First-principles data

As$_2$Se$_3$ (space group #12), -3% uniaxial deformation along [100] by rVV10 -> strain energy 3.214 meV atom⁻¹, uniaxial normal stress (compression negative) -1.472 GPa
NaRhTe2 (space group R-3m) by DFT (PBEsol) -> G$_{Hill}$ 21.40 GPa, Hill-averaged Young's modulus 55.33 GPa, elastic tensor component C$_{11}$ 105.5 GPa, elastic tensor component C$_{12}$ 36.45 GPa, elastic tensor component C$_{13}$ 27.12 GPa